Computed values

With r2SCAN, we obtain for Zn5In2S8 in I-4m2 a shear modulus of 28.5 GPa, a Young's modulus of 73.7 GPa, a Poisson ratio of 0.29, a density of 4.16 g/cm³, a hydrostatic bulk modulus of 59.4 GPa and a universal anisotropy index of 0.94.
With r²SCAN+rVV10, we obtain for BaYCuTe2Se in Cmcm, no. 63 a shear modulus of 29.7 GPa, a Young's modulus of 73.9 GPa, a Poisson ratio of 0.24, a density of 6.02 g/cm³, a hydrostatic bulk modulus of 47.9 GPa and a universal anisotropy index of 0.30.
With r2SCAN, we obtain for PrSn3 in Pm-3m a shear modulus of 20.7 GPa, a Young's modulus of 55.6 GPa, a Poisson ratio of 0.35, a density of 7.56 g/cm³, a hydrostatic bulk modulus of 60.5 GPa and a universal anisotropy index of 1.3.
Calculations on SrGe(PO4)2 in C2/m with r2SCAN yield a shear modulus of 60.3 GPa, a Young's modulus of 147 GPa, a Poisson ratio of 0.22, a density of 3.97 g/cm³, a hydrostatic bulk modulus of 76.4 GPa and a universal anisotropy index of 0.79.